Calculated properties

Formula	System	Method	Remark	Site-to-site jump distance across the barrier [Å]	Maximum net host-atom displacement Δr_max for the jump [Å]	Activation energy for that single hop out of the shallower well (coarser computational settings) [eV]	Activation energy for that single hop out of the deeper well (coarser computational settings) [eV]
amorphous Si4O5N2	one HCl molecule, at one cell's bottleneck, in a ring of 8 Si, 4 N and 4 O atoms, centred 1.86 Å from the nearest atom of the undisturbed glass, closest contact H to O 2.03 Å	r2SCAN+rVV10	a learned potential made the glass; for the intact gas, which may also react with the glass	5.0	0.4	1.82	3.16
glassy TiO2	one H2O molecule, closest guest–host pair H···O at 1.59 Å, in one cell's bottleneck centred 2.04 Å from the nearest atom of the glass without the guest	r2SCAN+rVV10	a learned potential made the glass; for the intact gas, which may also react with the glass; the gas only turns or shifts at the saddle; a lower path may be missing	0.3	0.4	0.03	0.76